Simulation summary

crystal  case  theory  remark  result
α-cristobalite SiO2(101) with 4.9 single silanols per nm²  C atom (in C8H19N2OW; bonded to 3 H and C; one of 6 alike) of the adsorbed product of the step O-W(NtBu)2(NMe2)* + H2O → O-W(NtBu)2(OH)* + HNMe2 (earlier: W(NtBu)2(NMe2)2 binds at O-H and loses NMe2 as HNMe2), coverage 0.61 per nm²  PBEsol ΔSCF on r2SCAN+rVV10 geometries  not checked against measurements; the product may have lower forms  core-level C 1s binding-energy shift (relative to C bonded to 3 H and C in gaseous W(NtBu)2(NMe2)2) 0.04 eV
bare monoclinic HfO2(-111)  C atom (bonded to H and 2 C, and to Hf of the surface) of intact adsorbed acetylacetone (enol), coverage 0.76 per nm²  r2SCAN ΔSCF on r2SCAN+rVV10 geometries  not checked against measurements; at best metastable, as a reacted form is lower  C 1s core-level shift with respect to the C bound to H and 2 C atoms in gaseous Hacac -0.78 eV; initial-state part of the C 1s shift (relative to C bonded to H and 2 C in gaseous Hacac) 0.79 eV; final-state (screening) part of the C 1s shift (relative to C bonded to H and 2 C in gaseous Hacac) -1.57 eV
Ru(0001) with one hcp-bound O atom per four top-layer Ru atoms (2×2 periodicity)  C atom (bonded to H and 2 C; one of 3 alike) of intact adsorbed pyridine, coverage 0.99 × 10¹⁴ cm⁻²  r2SCAN ΔSCF on r2SCAN+rVV10 geometries  not checked against measurements  core-level C 1s binding-energy shift (relative to C bonded to H and 2 C in gaseous pyridine, 1.39 and 1.39 Å from its heavy neighbours, after adding the adsorbate-free surface's work function) -0.75 eV; initial-state part of the C 1s shift (relative to C bonded to H and 2 C in gaseous pyridine, 1.39 and 1.39 Å from its heavy neighbours, after adding the adsorbate-free surface's work function) 1.48 eV; final-state (screening) part of the C 1s shift (relative to C bonded to H and 2 C in gaseous pyridine, 1.39 and 1.39 Å from its heavy neighbours, after adding the adsorbate-free surface's work function) -2.23 eV
bare AlN(10-10)  C atom (in CH3Ga; bonded to 3 H and Ga) of reacted GaMe3 (split into CH3Ga (on Al and N) and 2 × CH3 (on Al)), coverage 1.08 per nm²  PBEsol ΔSCF on r2SCAN+rVV10 geometries  not checked against measurements; other products may be lower  chemical shift ΔEb of the C 1s core level relative to C with 3 H and one Ga as bonded neighbours in an isolated Ga(CH3)3 molecule -0.10 eV